Task: estimate the r²SCAN result for the (10-1) face of monoclinic Sc2S3 [C2/m, monoclinic].
Answer: γ_surf 0.4 J m-2

Q: What does HSE06 give for rhombohedral HgCdBr4 [R-3m, rhombohedral]?
A: The calculated band gap is 3.0 eV.

Task: estimate the r2SCAN+rVV10 result for rhombohedral InSiPSe [R3m, rhombohedral].
Answer: volumetric mass density 4.28 g/cc, energy above the lowest-energy combination of other phases 140 meV atom⁻¹ and E_coh 3.70 eV per atom

Q: What does r2SCAN+rVV10 with the gap of HSE06, with independent particles give for triclinic Zn12GaAl3Sb8Te10 [P1, triclinic] (gap: HSE06, wavelength: 1550, height: 310)?
A: The largest principal refractive index at 1550 nm is 3.12.